Calculated properties

When the tetragonal Co2ThSi2 (100) surface in #139 (t_film = 6.0 Å) is calculated with PBEsol, the density of states within about 0.2 eV of the Fermi level is 0.864 states/eV per atom and the largest spin moment on one atom is 0.000 μB.

We ran rev-vdW-DF2 on the B11 AgZr (001) surface in #129 (t_film = 6.5 Å) (remark: doubtful: it includes the strain energy of another functional's geometry) and found that its surface energy is 2.64 J/m2.

We ran PBE on orthorhombic ordered In0.8Ga0.2As in #44 and found that its energy of formation is -0.25 eV/atom.

When the rhombohedral NiPd (10-10) surface in #166 (t_film = 5.4 Å) is calculated with PBE, the density of states within about 0.2 eV of the Fermi level is 1.685 states/eV per atom, the spin polarisation near the Fermi level is -75.73 % and the largest spin moment on one atom is 0.917 μB.

We ran r²SCAN on neutral In on the P site in rhombohedral GaIn3PAs3 in #160 (32-atom supercell) (remark: doubtful: the moment doesn't fit the electron count, so bands are partly filled on this k-mesh) and found that its net spin moment of the cell is 1.556 μB and its largest spin moment on one atom is 0.237 μB.

When SiO2 (P42/mnm) is measured, the formation enthalpy is -874.4 kJ/mol (stishovite, 298 K). When stishovite (SiO2) is calculated with PBE, the energy of formation is -2.62 eV/atom.

We ran PBE on orthorhombic NbTa2AsO10 in #38 and found that its lattice constant a is 7.023 Å, its lattice constant b is 7.034 Å, its lattice constant c is 9.276 Å, its density is 4.999 g/cm³, its mean distance to the nearest neighbour is 1.822 Å and its mean distance from Ta to its 5 nearest neighbours is 1.928 Å.

We ran PBEsol on Zr substituting for Lu in tetragonal Cu5Lu in #119 (-2% biaxial strain in the (001) plane, 1/4 doping) and found that its density of states within about 0.4 eV of the Fermi level is 0.458 states/eV per atom.

When the orthorhombic In3P2As (010) surface in #44 (t_film = 18.9 Å) is calculated with PBEsol, the ionization energy is 5.03 eV.

We ran PBEsol on the trigonal ordered Cd0.25Zn0.75O (11-20) surface in #156 (t_film = 8.2 Å) and found that its mean distance to the nearest neighbour is 1.945 Å, its distance between the film's outermost nuclei is 7.253 Å and its shortest distance between two atoms is 1.849 Å.

When K3SbS4 in I-43m is calculated with r²SCAN, the mean electronic relative permittivity is 3.682, the long-wavelength refractive index (mean over directions) is 1.919 and the birefringence (extraordinary less ordinary index) is 0.000.

We ran r2SCAN+rVV10 on the NiAs-type LaI (11-20) surface (t_film = 6.0 Å) and found that its surface energy is 0.77 J/m2.

When a sheet of monoclinic As2Se3 in P21/c (1 layer) is calculated with PBE0@PBE, the ionization energy is 6.33 eV.

We ran PET-OMat-S (machine-learned potential) on the orthorhombic FeB (001) surface in #63 (t_film = 4.4 Å) and found that its surface energy is 3.09 J/m2.

When Br substituting for S (next to 2 Mo and 1 W) in orthorhombic MoW2NbS8 in #25 (on 1 of 32 sublattice sites) is calculated with r²SCAN (remark: doubtful: it includes the strain energy of another functional's geometry), the substitution energy is 0.81 eV.

We ran PBEsol on the trigonal ZnHgSSe (11-20) surface in #156 (t_film = 6.0 Å) and found that its computed band gap is 1.61 eV.